Calculated properties

At the r2SCAN ΔSCF level, a Ga atom (with a share of the trapped electrons; neighbours O at 1.84, 1.97 and 1.98 Å; nearest metal In at 2.93 Å; 1.61 Å from the defect) at an O vacancy (charge 0; the missing O was bonded to 1 In, 1 Ga and 1 Zn; nearest metals Ga at 1.6 Å, In at 2.4 Å, Zn at 2.5 Å, Zn at 2.8 Å and In at 3.0 Å) in amorphous InGaZnO4 quenched at 270 K/ps (remark: not checked against measurements; a learned potential made the glass; it may ionize in a larger cell) shows a core-level Ga 2p binding-energy shift (relative to its element's mean in the defect-free film) of -0.88 eV. According to PBEsol ΔSCF on r2SCAN geometries, the Hf_{Ga} defect in monoclinic Ga2O3 (charge +1, on the Ga site with 6 O at 1.94 to 2.07 Å, atom: Ga with 6 O at 1.92 to 2.13 Å, 3.1 Å from the defect) (remark: such values missed their lab check, which had only other elements) has a core-level Ga 2p binding-energy shift (relative to the same site in the perfect crystal) of 0.46 eV and a core-level Ga 2p binding-energy shift (relative to the mean over Ga's sites in the perfect crystal) of 0.39 eV.